DFT results

At the GGA-PBEsol level, orthorhombic lanthanum aluminum oxide (LaAlO$_{3}$) [Imma, No. 74] (+2% uniaxial strain along [001]) shows a lattice constant a of 5.330 Å, a lattice constant b of 7.484 Å, a lattice constant c of 5.470 Å, a density of 6.511 g/cm³, a mean distance to the nearest neighbour of 2.017 Å and a shortest distance from La to its first shell of neighbours of 2.466 Å. As measured, unstrained LaAlO3 (pseudocubic perovskite, R-3c) has a density of 6.51 g/cm³ (single crystal, 298 K).

According to GGA-PBE, monoclinic Ni$_{2}$Ho$_{2}$SrP$_{4}$ [C2/c, No. 15] has a lattice constant a of 11.62 Å, a lattice constant b of 9.030 Å, a lattice constant c of 7.019 Å and a β of the conventional cell of 101.6 °.

According to PBE+U, cubic Ni$_{2}$Ag$_{2}$OF$_{6}$ [Fd$\bar{3}$m, No. 227] has a lattice constant a of 10.30 Å.

At the GGA-PBE level, TiW2NbSi4 [Pmm2] shows a lattice constant a of 3.016 Å, a lattice constant b of 7.782 Å, a lattice constant c of 5.200 Å, a density of 8.444 g/cm³, a mean distance to the nearest neighbour of 2.582 Å and a shortest distance from Si to its first shell of neighbours of 2.556 Å.

According to PBE+D3(BJ), monoclinic SnSSe [P2$_{1}$/m, No. 11] has a lattice constant a of 8.806 Å, a lattice constant b of 3.754 Å, a lattice constant c of 8.811 Å, a density of 5.259 g/cm³, a mean distance to the nearest neighbour of 2.629 Å and a β of the conventional cell of 95.03 °.

At the GGA-PBEsol level, monoclinic InFe$_{2}$P [P2$_{1}$, No. 4] shows a lattice constant a of 4.538 Å, a lattice constant b of 4.701 Å, a lattice constant c of 5.093 Å, a density of 7.894 g/cm³, a mean distance to the nearest neighbour of 2.273 Å and a β of the conventional cell of 94.59 °.

According to GGA-PBEsol, rhombohedral Ga$_{2}$In$_{3}$P$_{4}$As [R3m, No. 160] has a lattice constant a of 4.064 Å, a lattice constant c of 49.86 Å, a density of 4.768 g/cm³, a mean distance to the nearest neighbour of 2.439 Å, a shortest distance from As to its first shell of neighbours of 2.477 Å and a longest distance from As to its first shell of neighbours of 2.630 Å.

According to GGA-PBEsol, rhombohedral Ti$_{2}$WHf$_{2}$C$_{5}$ [R3m, No. 160] (+0.75% uniaxial strain along [1-100]) has a lattice constant a of 3.148 Å, a lattice constant c of 38.30 Å, a density of 10.60 g/cm³, a mean distance to the nearest neighbour of 2.196 Å, a shortest distance from W to its first shell of neighbours of 2.178 Å and a longest distance from W to its first shell of neighbours of 2.196 Å.

According to GGA-PBEsol, orthorhombic CaSr$_{2}$F$_{6}$ [Immm, No. 71] (at 10 GPa) has a lattice constant a of 3.860 Å, a lattice constant b of 5.474 Å, a lattice constant c of 11.54 Å, a density of 4.484 g/cm³, a mean distance to the nearest neighbour of 2.316 Å and a shortest distance from F to its first shell of neighbours of 2.286 Å.

According to GGA-PBEsol, monoclinic TaZrSi$_{2}$ [P2$_{1}$/m, No. 11] has a lattice constant a of 5.131 Å, a lattice constant b of 3.764 Å, a lattice constant c of 6.653 Å, a density of 8.488 g/cm³, a mean distance to the nearest neighbour of 2.537 Å and a β of the conventional cell of 91.43 °.

According to GGA-PBE, In3Al4P4As3 [R3m] has a lattice constant a of 4.088 Å, a lattice constant c of 70.49 Å, a density of 3.911 g/cm³ and a mean distance to the nearest neighbour of 2.473 Å.

At the GGA-PBE level, orthorhombic V$_{2}$Tb$_{3}$Ge$_{3}$ [Cmcm, No. 63] shows a lattice constant a of 4.029 Å, a lattice constant b of 12.05 Å and a lattice constant c of 13.79 Å.

According to GGA-PBE, tetragonal Al$_{2}$Mo [P4/mmm, No. 123] has a lattice constant a of 4.564 Å, a lattice constant c of 2.760 Å, a density of 4.330 g/cm³, a mean distance to the nearest neighbour of 2.667 Å, a shortest distance from Mo to its first shell of neighbours of 2.667 Å and a longest distance from Mo to its first shell of neighbours of 2.760 Å.

According to GGA-PBEsol, trigonal Zn$_{5}$MgO$_{6}$ [P3m1, No. 156] (+1% biaxial strain in the (0001) plane) has a lattice constant a of 3.279 Å, a lattice constant c of 15.43 Å, a density of 5.169 g/cm³, a mean distance to the nearest neighbour of 1.981 Å, a shortest distance from O to its first shell of neighbours of 1.971 Å and a longest distance from O to its first shell of neighbours of 1.991 Å.

At the GGA-PBE level, orthorhombic Ti$_{2}$SeS [Imm2, No. 44] (-1.5% biaxial strain in the (100) plane) shows a lattice constant a of 3.386 Å, a lattice constant b of 6.527 Å, a lattice constant c of 5.710 Å, a density of 5.441 g/cm³, a mean distance to the nearest neighbour of 2.514 Å and a shortest distance from Ti to its first shell of neighbours of 2.513 Å.

According to PBE+U, tetragonal TlNi$_{2}$F$_{6}$ [P4$_{2}$/mnm, No. 136] has a lattice constant a of 5.017 Å and a lattice constant c of 9.896 Å.

At the GGA-PBEsol level, tetragonal NbTiSr$_{2}$O$_{6}$ [P4/mmm, No. 123] (-0.8% biaxial strain in the (110) plane) shows a lattice constant a of 5.582 Å, a lattice constant c of 3.936 Å, a density of 5.579 g/cm³, a mean distance to the nearest neighbour of 2.128 Å, a shortest distance from Sr to its first shell of neighbours of 2.778 Å and a longest distance from Sr to its first shell of neighbours of 2.796 Å.

At the GGA-PBEsol level, orthorhombic MoWGeSi$_{3}$ [Amm2, No. 38] shows a lattice constant a of 4.562 Å, a lattice constant b of 4.562 Å, a lattice constant c of 7.911 Å, a density of 8.809 g/cm³ and a mean distance to the nearest neighbour of 2.604 Å.

At the GGA-PBEsol level, orthorhombic lanthanum gallium oxide (LaGaO$_{3}$) [Imma, No. 74] (-1.6% biaxial strain in the (010) plane) shows a lattice constant a of 5.382 Å, a lattice constant b of 7.863 Å, a lattice constant c of 5.448 Å, a density of 7.393 g/cm³, a mean distance to the nearest neighbour of 2.040 Å and a shortest distance from Ga to its first shell of neighbours of 1.943 Å. In the lab, unstrained LaGaO3 (perovskite, Pnma) shows a density of 7.208 g/cm³ (from unit-cell volume).

At the r²SCAN level, orthorhombic Si$_{5}$C$_{3}$Ge$_{2}$ [Imm2, No. 44] (+2% biaxial strain in the (001) plane) shows a lattice constant a of 3.392 Å, a lattice constant b of 17.35 Å, a lattice constant c of 4.832 Å, a density of 3.757 g/cm³, a mean distance to the nearest neighbour of 2.023 Å and a shortest distance from Ge to its first shell of neighbours of 2.290 Å.

According to GGA-PBEsol, orthorhombic NiZrGe$_{2}$ [Pmn2$_{1}$, No. 31] (+1% biaxial strain in the (010) plane) has a lattice constant a of 3.944 Å, a lattice constant b of 5.893 Å, a lattice constant c of 5.483 Å, a density of 7.692 g/cm³, a mean distance to the nearest neighbour of 2.492 Å and a shortest distance from Zr to its first shell of neighbours of 2.719 Å.

According to r²SCAN, InSc3O6 [Pm] has a lattice constant a of 5.966 Å, a lattice constant b of 3.448 Å, a lattice constant c of 6.451 Å, a density of 4.548 g/cm³, a mean distance to the nearest neighbour of 2.063 Å and a β of the conventional cell of 108.0 °.

According to GGA-PBE, orthorhombic Co$_{5}$Sr$_{2}$B$_{4}$ [Fmmm, No. 69] has a lattice constant a of 5.215 Å, a lattice constant b of 9.760 Å and a lattice constant c of 10.56 Å.

According to r²SCAN, orthorhombic AlIn$_{7}$As$_{8}$ [Pmm2, No. 25] (+4.5% biaxial strain in the (001) plane) has a lattice constant a of 4.474 Å, a lattice constant b of 8.952 Å, a lattice constant c of 11.49 Å, a density of 5.161 g/cm³, a mean distance to the nearest neighbour of 2.632 Å and a shortest distance from As to its first shell of neighbours of 2.515 Å.